Simulation summary

lone Na atom on a free-standing graphene membrane with a divacancy, 4 of its perimeter carbon atoms being replaced by N, adsorbed state, relaxed
functional: r2SCAN+rVV10
remark: the spin state depends on the k-mesh
Hirshfeld moment of Na: 0.01 μB
net spin moment: 0.99 μB